First-principles data

BiSbTe3 (P2/m, monoclinic), gallium substitutional on antimony, ordered alloy
functional: HSE06
nearest-neighbour distance d_NN of Ga (neighbour: Te), charge 0: 2.67 Å
off-centre displacement of the Ga atom at charge 0: 0.67 Å
nearest-neighbour distance d_NN of Ga (neighbour: Te), charge -2: 3.07 Å
off-centre displacement of the Ga atom at charge -2: 0.01 Å